First-principles data

Within DFT-HSE06, the point defect Re_Ga in α-gallium mononitride (charge +2, spin 1, about C3v symmetry, nucleus: Ga with 4 N at 1.92 to 2.04 Å, 3.21 Å from the atom with the most spin, mean of 3 alike) is found to have a ⁶⁹Ga quadrupolar coupling constant C_Q of 31.5 MHz, a nuclear quadrupole coupling asymmetry η of 0.28, a Voronoi spin population of the atom of 0.014 electrons, a net s-electron spin within the atom's projector augmented-wave sphere of 0.005 electrons, a p contribution to the site's PAW-sphere spin magnetisation of 0.010 electrons and an integrated d spin density inside the atomic PAW sphere of 0.002 electrons.